DFT results

Within r2SCAN+D3(BJ), InSbS3 (C2/m) is found to have a volume of 24.3 Å³ per atom.